Computed values

AgCuSnTe4Zn [I-4] was studied in r2SCAN, harmonic, where its one-dimensional root-mean-square displacement of copper at 298 K from r2SCAN equals 0.1401 Å.

ilmenite-type CuO3V [R-3] (element: Cu) was studied in r2SCAN, harmonic, where its one-dimensional root-mean-square displacement of copper at 298 K from r2SCAN equals 0.093 Å.